Calculated properties

Cs2Ge2Cl3Br3 in Cm, at 1 GPa
functional: r2SCAN+D3(BJ)
hole mass (harmonic mean over directions): 0.060 m_e

hexagonal ordered W0.5Mo0.5Te2 in P-6m2, No. 187
functional: DFT-LDA
remark: doubtful
hole mass (harmonic mean over directions): 1.202 m_e

Zn4Ta2O9 in P-3c1
functional: DFT-LDA
hole mass (harmonic mean over directions): 1.461 m_e

Ga2O3 in Pbcn, +2.4% biaxial strain in the (001) plane
functional: GGA-PBE
remark: doubtful
hole mass (harmonic mean over directions): 1.369 m_e

monoclinic PbHfO3 in Cm, No. 8
functional: DFT-LDA
hole mass (harmonic mean over directions): 0.861 m_e

tetragonal ScTaO4 in I-4m2, No. 119
functional: GGA-PBE
hole mass (harmonic mean over directions): 2.118 m_e

orthorhombic Mg2HfPbO6 in Amm2, No. 38
functional: GGA-PBEsol
remark: doubtful
hole mass (harmonic mean over directions): 0.992 m_e

rhombohedral Li2ZrTeO6 in R3, No. 146
functional: revTPSS
remark: doubtful
hole mass (harmonic mean over directions): 2.756 m_e

monoclinic ordered MgGe0.5Si0.5O3 in Cc, No. 9, +1.5% shear, axes [100] and [010]
functional: RPBE
hole mass (harmonic mean over directions): 3.917 m_e

rhombohedral La5YO9 in R3, No. 146
functional: r2SCAN meta-GGA
remark: doubtful
hole mass (harmonic mean over directions): 2.207 m_e

monoclinic Y3Sc2InN6 in P2/m, No. 10
functional: PW91
hole mass (harmonic mean over directions): 0.479 m_e

trigonal Al6P5As in P3m1, No. 156, P = 1 GPa
functional: rSCAN
hole mass (harmonic mean over directions): 0.410 m_e

tetragonal LiCaSb in P4/nmm, No. 129
functional: WC
hole mass (harmonic mean over directions): 0.257 m_e
shear modulus (Hill average): 28.78 GPa
Young's modulus (Hill average): 69.31 GPa
elastic constant C11: 88.27 GPa
elastic constant C12: 13.62 GPa

monoclinic MnSiCO in Cm, No. 8
functional: GGA-PBE
hole mass (harmonic mean over directions): 1.202 m_e
largest spin moment on one atom: 4.058 μB

orthorhombic SbTaN2O in Fmmm, No. 69
functional: GGA-PBE
hole mass (harmonic mean over directions): 0.157 m_e

monoclinic Ga6P4AsSb in Cm, No. 8
functional: revPBE
remark: doubtful: the gap is so narrow that the bands may be inverted
hole mass (harmonic mean over directions): 0.133 m_e

cubic ZnTeO4 in F-43m, No. 216
functional: GGA-PBEsol
remark: doubtful
hole mass (harmonic mean over directions): 3.323 m_e

rhombohedral Zr2PtNiSn2 in R3m, No. 160, uniaxial strain ε = +1.5% along [1-100]
functional: GGA-PBE
hole mass (harmonic mean over directions): 0.573 m_e
energy relative to the unstrained cell: 2.319 meV/atom
uniaxial stress, positive in tension: 2.435 GPa

rhombohedral YScIn2N4 in R-3m, No. 166
functional: DFT-LDA
hole mass (harmonic mean over directions): 0.595 m_e

tetragonal ordered Mo0.5W0.5O3 in P4mm, No. 99, +2.4% biaxial (110) strain at constant perpendicular cell length
functional: GGA-PBEsol
remark: doubtful: the cells may differ in a second way, such as a distortion that only some of them made, so their differences needn't come from the stated change
hole mass (harmonic mean over directions): 2.001 m_e
energy relative to the unstrained cell: 16.87 meV/atom

Sc2Se2Te, two-dimensional crystal, under an in-plane biaxial strain of +0.75%
functional: GGA-PBE
hole mass (harmonic mean over directions): 0.280 m_e
energy relative to the unstrained cell: 0.837 meV/atom
mean in-plane stress, positive in tension: 0.721 N/m

PbGe2C3 in P3m1
functional: WC
hole mass (harmonic mean over directions): 0.244 m_e

trigonal Li2Pb2Mg2O5 in P-3m1, No. 164
functional: GGA-PBE
remark: doubtful
hole mass (harmonic mean over directions): 0.819 m_e

HfWO5 in Pm, +1.2% shear strain between [010] and [001]
functional: r2SCAN meta-GGA
hole mass (harmonic mean over directions): 2.216 m_e
energy relative to the unstrained cell: 0.069 meV/atom
shear stress: 0.531 GPa